Crystal; Symmetry; Case; Theory; Result; experimental value
alpha-SrSiO3; -; -; optB88-vdW; "computed width of the largest electronic gap close to EF 4.702 eV; computed gap between the highest occupied and lowest unoccupied levels 4.702 eV"; -
SiWO5; C2/c; Sb substituting for Si, 1 in 4; HSE; "computed width of the largest electronic gap close to EF 2.843 eV; computed gap between the highest occupied and lowest unoccupied levels 0.766 eV; cell spin magnetic moment 1 μ_B; largest on-site spin moment 0.274 μ_B"; -
Cs2ThBrI5; I4mm; Ra substitutional on Cs (Ra(Cs)), 1 in 8; GGA-PBEsol; "computed width of the largest electronic gap close to EF 2.914 eV; computed gap between the highest occupied and lowest unoccupied levels 0.000 eV"; -
cubic ZrV2O7; Pa-3; -; HSEsol; "computed width of the largest electronic gap close to EF 4.147 eV; computed gap between the highest occupied and lowest unoccupied levels 4.147 eV"; optical gap = 2.05 eV (ceramic, 298 K, UV-vis absorption)
LiLa2CuO2S2; P-4m2; Cd substitutional on Cu (Cd(Cu)), 1 in 4; GGA-PBEsol; "computed width of the largest electronic gap close to EF 1.484 eV; computed gap between the highest occupied and lowest unoccupied levels 0.000 eV"; -
HfS3; P21/m; -; HSE; "computed width of the largest electronic gap close to EF 1.967 eV; computed gap between the highest occupied and lowest unoccupied levels 1.967 eV"; optical gap = 2.8 eV (ZrSe3 type, optical absorption)
KIBr6; P-1; neutral O interstitial, 24-atom cell; HSE; "computed width of the largest electronic gap close to EF 2.775 eV; computed gap between the highest occupied and lowest unoccupied levels 2.775 eV"; -
MgGaAlSe3Te; P1; neutral Ga-on-Te antisite, 35-atom cell; MVS; "computed width of the largest electronic gap close to EF 1.186 eV; computed gap between the highest occupied and lowest unoccupied levels 1.186 eV"; -
tetradymite-type Bi2Te2Se; R-3m; Mg substitutional on Bi (Mg(Bi)), 1 in 14; r²SCAN+D3(BJ); "computed width of the largest electronic gap close to EF 0.795 eV; computed gap between the highest occupied and lowest unoccupied levels 0.000 eV"; undoped Bi2Te2Se (R-3m): band gap = 0.29 eV (maximum of Bi2Te3-Bi2Se3 solid solutions, near this composition)
chalcopyrite CuInSe2; I-42d; As substitutional on In (As(In)), 25% As; HSE; "computed width of the largest electronic gap close to EF 0.776 eV; computed gap between the highest occupied and lowest unoccupied levels 0.776 eV"; undoped CuInSe2 (chalcopyrite, I-42d): band gap = 1.06 eV (direct)
Ga4TeSeS2; -; Sb substitutional on Se (Sb(Se)) in a sheet, 1 in 4; HSE; "computed width of the largest electronic gap close to EF 1.413 eV; computed gap between the highest occupied and lowest unoccupied levels 0.771 eV; cell spin magnetic moment 1 μ_B; largest on-site spin moment 0.358 μ_B"; -
4H-SiC; -; -; DD-RSH-CAM; "computed width of the largest electronic gap close to EF 3.377 eV; computed gap between the highest occupied and lowest unoccupied levels 3.377 eV"; band gap = 3.28 eV (4H)